DFT results

Formula & Symmetry & Theory & Compression modulus [GPa] \\
\hline
InAl$_{2}$PSb$_{2}$ & #8 & PET-OMat-S (machine-learned potential) & 52 \\